Computed values

With r2SCAN, we obtain for the W-Cr-Pt compound WCr₄Pt [F4̄3m, No. 216] (remark: The state that began with all its spins parallel has lost its moments, and lies 2.4 meV per spin above this order in r2SCAN, which is far less than parallel spins do in the model. So its spins don't follow the model, and none of these values can be relied on) a T_ord (mean field) of 233 K. Calculations on the francium chromium selenide FrCr₃Se₃ [P6₃/m, No. 176] with r2SCAN yield a T_ord (mean field) of 890 K and a spin-wave velocity along the fastest direction of 66 km/s. With r2SCAN, we obtain for SrMnO₂Br [Cmcm, No. 63] a T_ord (mean field) of 226 K, a Curie–Weiss θ of -240 K, a magnon bandwidth W of 29 meV and a spin-wave velocity along the fastest direction of 12 km/s. Calculations on K2HgMnCl6 [P-1] with r2SCAN+U+rVV10 yield a T_ord (mean field) of 34 K, a magnon bandwidth W of 6.1 meV and a spin-wave velocity along the fastest direction of 4.6 km/s. With r2SCAN, we obtain for BaY(BO₃)₂ [R3̄, No. 148] a T_ord (mean field) of 141 K, a Curie–Weiss θ of 141 K, a magnon bandwidth W of 636 meV, a spin-wave stiffness constant D of 406 meV Å² and a micromagnetic exchange stiffness of 1.1 pJ/m. Calculations on the magnesium manganese oxide MgMnO₂ [Fd3̄m, No. 227] with r2SCAN yield a T_ord (mean field) of 102 K, a Curie–Weiss θ of -300 K, a magnon bandwidth W of 22 meV, a spin-wave velocity along the fastest direction of 4.1 km/s and a lowest spin-wave speed c_min of 2.9 km/s. Calculations on Na2BaCoV2O8 [P-3] with r2SCAN+U yield a T_ord (mean field) of 4.7 K and a Curie–Weiss θ of 4.7 K. Calculations on the barium aluminum bromide BaAl₃Br₁₂ [R3c, No. 161] with r2SCAN yield a T_ord (mean field) of 35 K, a Curie–Weiss θ of 32 K, a magnon bandwidth W of 205 meV, a spin-wave stiffness constant D of 334 meV Å² and a micromagnetic exchange stiffness of 0.20 pJ/m.